Formula & Symmetry & Case & Functional & Remark & Result \\
\hline
AgTaO3 & #167 & B at an interstitial site (B_i) & r2SCAN meta-GGA & - & effective volume of one added boron atom 14.8 Å^3; change in total magnetization of the cell upon insertion of one B atom 1.29 μB \\
alpha-NiS & - & B at an interstitial site (B_i) & r2SCAN meta-GGA & - & effective volume of one added boron atom 11.3 Å^3; change in total magnetization of the cell upon insertion of one B atom 1 μB \\
NiZnSb & F-43m & interstitial B & r2SCAN meta-GGA & - & effective volume of one added boron atom 17.2 Å^3; change in total magnetization of the cell upon insertion of one B atom 0.00 μB \\
CoCN2 & #194 & B at an interstitial site (B_i) & r2SCAN meta-GGA & - & effective volume of one added boron atom 4.7 Å^3; change in total magnetization of the cell upon insertion of one B atom 3 μB \\
Cu5Ge2 & #63 & B at an interstitial site (B_i) & r2SCAN meta-GGA & - & effective volume of one added boron atom 4.3 Å^3; change in total magnetization of the cell upon insertion of one B atom 0.00 μB \\
La2Sc2O5 & #74 & B at an interstitial site (B_i) & r2SCAN meta-GGA & - & effective volume of one added boron atom 23.2 Å^3; change in total magnetization of the cell upon insertion of one B atom 3 μB \\
monoclinic tridymite (SiO2) & #9 & B at an interstitial site (B_i) & r2SCAN meta-GGA & - & effective volume of one added boron atom 28.0 Å^3; change in total magnetization of the cell upon insertion of one B atom 1 μB \\
YZr3N4 & #221 & B at an interstitial site (B_i) & r2SCAN meta-GGA & with one N atom pushed out of its site & effective volume of one added boron atom 15.5 Å^3 \\
Y4C7 & #14 & B at an interstitial site (B_i) & r2SCAN meta-GGA & - & effective volume of one added boron atom 6.1 Å^3; change in total magnetization of the cell upon insertion of one B atom 0.00 μB \\
MgTa2N4 & #63 & B at an interstitial site (B_i) & r2SCAN meta-GGA & - & effective volume of one added boron atom -0.4 Å^3; change in total magnetization of the cell upon insertion of one B atom 0.00 μB \\
tetragonal Ru2Ge3 & - & B at an interstitial site (B_i) & r2SCAN meta-GGA & - & effective volume of one added boron atom 2.6 Å^3; change in total magnetization of the cell upon insertion of one B atom 0.00 μB \\
InTe5 & #8 & B at an interstitial site (B_i) & r²SCAN+rVV10 & - & effective volume of one added boron atom 35.3 Å^3; change in total magnetization of the cell upon insertion of one B atom 0.00 μB \\
CoAl3 & #12 & B at an interstitial site (B_i) & r2SCAN meta-GGA & - & effective volume of one added boron atom -2.6 Å^3; change in total magnetization of the cell upon insertion of one B atom 0.00 μB \\
α-Si3N4 & #159 & B at an interstitial site (B_i) & r2SCAN meta-GGA & - & effective volume of one added boron atom 11.5 Å^3; change in total magnetization of the cell upon insertion of one B atom 1 μB \\
Ti7SiN8 & #225 & B at an interstitial site (B_i) & r2SCAN meta-GGA & - & effective volume of one added boron atom 11.8 Å^3; change in total magnetization of the cell upon insertion of one B atom 0.00 μB \\
Sc2MgO & #166 & B at an interstitial site (B_i) & r2SCAN meta-GGA & - & effective volume of one added boron atom 4.9 Å^3; change in total magnetization of the cell upon insertion of one B atom 0.00 μB \\